MoPdTe4 (space group P21/c); DFT (r2SCAN); volumetric mass density 8.068 g/cm^3; average nearest-neighbor distance 2.703 Å; lattice parameter along the a axis 6.600 Å; unit cell dimension b 6.662 Å; c-axis length 6.673 Å; conventional unit cell angle β 90.35 °
Co8Al (space group I4/mmm); DFT (PBEsol); volumetric mass density 8.678 g/cm^3; average nearest-neighbor distance 2.393 Å; lattice parameter along the a axis 7.406 Å; c-axis length 3.478 Å; average nearest-neighbor distance at the 14-coordinate Co site 2.602 Å
BaSrNi2Rh4In8 (space group P2/m); DFT (r2SCAN); volumetric mass density 7.976 g/cm^3; average nearest-neighbor distance 2.808 Å; lattice parameter along the a axis 7.794 Å; unit cell dimension b 4.450 Å; c-axis length 10.40 Å; conventional unit cell angle β 105.1 °
CaIr5 (space group P6/mmm); DFT (r2SCAN); volumetric mass density 15.95 g/cm^3; average nearest-neighbor distance 2.706 Å; lattice parameter along the a axis 5.295 Å; c-axis length 4.294 Å; mean first-shell distance at the Ir site 2.639 Å